Computed values

| compound | space group | method | onset of strong absorption (10 per μm) [eV] | reflectance at 589 nm [%] | refractive index at 589 nm | extinction coefficient at 589 nm | refractive index at 193 nm | extinction coefficient at 193 nm | measured |
|---|---|---|---|---|---|---|---|---|---|
| wurtzite AlN | P63mc | HSE | 6.739 | 11.27 | 2.011 | 0.000 | 2.494 | 0.124 | refractive index = 2.11 (at 1550 nm, 300 K) |